DFT results

PbTi2SnO6 (Fm-3m) by PET-OMat-S (machine-learned potential) → speed of sound (longitudinal, polycrystalline) 6.401 km s⁻¹, shear sound speed (polycrystalline) 3.526 km s⁻¹, ΘD (elastic) 505.1 K
La2PbSnO6 (R-3), biaxially strained by +2% in the (0001) plane, cell otherwise fixed by PBEsol → mean distance to the closest neighbouring atom 2.209 Å, shortest Sn–X distance (X in the first shell) 2.107 Å, maximum distance from Sn to its first-shell neighbors 2.107 Å
tetragonal PTO by PW91 → calculated energy band gap 1.75 eV
Mg2ZnO3 (P-3m1), -2% (0001) biaxial strain by HSE06@PBE → calculated energy band gap 5.44 eV
AgAu3O2 (R-3m) by PBEsol (remark: doubtful) → average high-frequency dielectric constant 10.42, mean long-wavelength refractive index 3.228
RuAl2 (P4/mmm) by PW91 → DOS within ~0.2 eV of EF 0.362 states/eV per atom, Fermi velocity averaged over the Fermi surface 8.299 10⁵ m/s
Hg3AsSe4I, 2D form, strained +1% along both in-plane axes by PBEsol → mean distance to the closest neighbouring atom 2.557 Å, separation of the outermost nuclei along the surface normal 3.479 Å, shortest I–X distance (X in the first shell) 3.053 Å, maximum distance from I to its first-shell neighbors 3.053 Å
MnFePdNi5 (Pmm2) by PET-OMat-S (machine-learned potential) → cell volume per atom 11.8 Å³ per atom
Nb3InN4 (Pm-3m) by LDA → DOS within ~0.2 eV of EF 0.553 states/eV per atom
Ga2SbCl (P-6m2), under 2 GPa by LDA → DOS within ~0.2 eV of EF 0.289 states/eV per atom
Sr2TiMnO6 (P4/mmm) by PBE (remark: not the ground state) → largest atomic spin magnetic moment 2.589 μ_B
Ag3In4 (I4/mmm), +0.75% uniaxial strain along [001] by MACE-MPA-0 (machine-learned potential) → cell volume per atom 22.9 Å³ per atom
WTaS2Se2 (P3m1), using the WReS2Se2 cell parameters by PBE+D3(BJ) → calculated energy band gap 0.00 eV
NaCuCr2F8 (Immm) by PET-OMat-S (machine-learned potential) → cell volume per atom 13.3 Å³ per atom
ordered Hg0.5Zn0.5Te (P3m1) by PBE0 → calculated direct gap Eg,dir 1.490 eV
indium (In) (P6_3/mmc) by WC → lowest q = 0 optical phonon frequency ν_opt (minus sign if imaginary) 14.74 cm-1
NiCu2Al (P2/m), -1% biaxial strain in the (001) plane by PBE (remark: doubtful) → strain component in the direction normal to (001) 0.745 %
Pt6SiGe2 (P-6) by LDA → DOS within ~0.2 eV of EF 0.217 states/eV per atom
RuV3O8 (Cmmm), uniaxial strain ε = -1% along [001] by PBEsol → DOS within ~0.4 eV of EF 0.547 states/eV per atom, spin polarization ratio near the Fermi energy 36.70 %, largest atomic spin magnetic moment 0.485 μ_B
TlInAsBr (Fmmm), -1% biaxial strain in the (100) plane by PET-OMat-S (machine-learned potential) → energy relative to the unstrained structure 0.670 meV/atom, average in-plane stress (tensile positive) -0.356 GPa
HfTaNbC3 (P3m1) by MS2 → DOS within ~0.2 eV of EF 0.260 states/eV per atom
GaAl3B2P6 (Cm), -3% (100) biaxial strain by PBE → orientationally averaged effective hole mass (harmonic average) 0.391 m_e, energy relative to the unstrained structure 19.61 meV/atom, average in-plane stress (tensile positive) -6.179 GPa
NaTe2O6 (Fd-3m) by PBE → enthalpy of formation -1.01 eV per atom
Ta3NbAs3P (C2), +2.4% biaxial strain in the (001) plane by PET-MAD-S 1.6+D3(BJ) (machine-learned potential) → energy relative to the unstrained structure 21.77 meV/atom, average in-plane stress (tensile positive) 8.297 GPa
Ge3Pb2C3 (P3m1) by PET-OMat-S (machine-learned potential) → elastic constant C44 10.07 GPa
delta-niobium mononitride by WC (remark: doubtful) → DOS within ~0.2 eV of EF 0.434 states/eV per atom
W2MoS3Se3, sheet, +3% biaxial strain in its plane by PBEsol (remark: doubtful) → VBM depth below vacuum 5.31 eV
Cr2WMoN4 (Pmm2), +0.75% (001) biaxial strain by PBE → DOS within ~0.2 eV of EF 0.550 states/eV per atom, spin polarization ratio near the Fermi energy 31.26 %, largest atomic spin magnetic moment 1.493 μ_B
Sc2InGaO6 (P-3m1) by B3LYP → calculated energy band gap 3.83 eV
AsSbSTe2 (R3m) by SevenNet-0+D3(BJ) (machine-learned potential) → bulk modulus K 39 GPa
La2Cu2Cr3O10 (I4/mmm) by PBE+U → lattice constant a 3.916 Å, c-axis lattice parameter 25.46 Å
Fe2Co3Ni3 (Pmmm), uniaxial ε_[100] = +2.4%, ε⊥ = 0 by MEAM (force field) → energy relative to the unstrained structure 5.769 meV/atom, uniaxial stress σ (positive in tension) 6.712 GPa